Formula & System & Method & Remark & Result \\
\hline
gaseous Sn(O)H & name: hydridooxotin & ωB97M-V//ωB97X-D3(BJ) & spin-contaminated & E(cation//rearranged cation) − E(cation//neutral) -5.03 eV \\
gaseous InF3(OMe2) & name: (dimethyl ether)trifluoroindium & ωB97M-V//ωB97X-D3(BJ) & - & E⁺(R_cation) − E⁺(R_neutral) for a cation made of weakly interacting fragments -1.51 eV; anion total energy change from the neutral's equilibrium geometry to its own (a weakly bound complex of fragments) -1.39 eV \\
gaseous PtOCl2 & name: dichlorooxoplatinum & ωB97M-V//ωB97X-D3(BJ) & a ground state's spin is unsure; spin-contaminated; lacks the spin-orbit correction & cation relaxation energy (E_relaxed − E_neutral geometry) -0.67 eV \\
gaseous Si(O)HBr & name: bromohydridooxosilicon & ωB97M-V//ωB97X-D3(BJ) & the ion is at best metastable & cation relaxation energy (E_relaxed − E_neutral geometry) -0.47 eV \\
gaseous HfCl2(NH3) & name: amminedichlorohafnium & ωB97M-V//ωB97X-D3(BJ) & spin-contaminated & cation relaxation energy (E_relaxed − E_neutral geometry) -0.58 eV; ΔE_relax (anion, neutral geometry → anion geometry) -0.06 eV \\
gaseous SnCl3(OiPr) & name: trichloro(isopropoxo)tin & ωB97M-V//ωB97X-D3(BJ) & the ion is at best metastable & cation relaxation energy (E_relaxed − E_neutral geometry) -0.77 eV \\
gaseous SnCl2I2 & name: dichlorodiiodotin & ωB97M-V//ωB97X-D3(BJ) & - & cation relaxation energy (E_relaxed − E_neutral geometry) -0.60 eV; ΔE_relax (anion, neutral geometry → anion geometry) -1.11 eV \\
gaseous NiI2 & name: nickel diiodide & ωB97M-V//ωB97X-D3(BJ) & the ion may have a lower form & E(cation//rearranged cation) − E(cation//neutral) -0.21 eV \\
gaseous SnBr3 & name: tin tribromide & ωB97M-V//ωB97X-D3(BJ) & - & cation relaxation energy (E_relaxed − E_neutral geometry) -0.89 eV; ΔE_relax (anion, neutral geometry → anion geometry) -0.71 eV \\
gaseous ZrO2 & name: zirconium dioxide & ωB97M-V//ωB97X-D3(BJ) & - & cation relaxation energy (E_relaxed − E_neutral geometry) -0.23 eV; ΔE_relax (anion, neutral geometry → anion geometry) -0.05 eV \\
gaseous FeOBr & name: bromooxoiron & ωB97M-V//ωB97X-D3(BJ) & spin-contaminated & cation relaxation energy (E_relaxed − E_neutral geometry) -0.47 eV \\
gaseous MoCp(OH)2 & name: (cyclopentadienyl)dihydroxomolybdenum & ωB97M-V//ωB97X-D3(BJ) & a ground state's spin is unsure & cation relaxation energy (E_relaxed − E_neutral geometry) -0.34 eV; ΔE_relax (anion, neutral geometry → anion geometry) -0.67 eV \\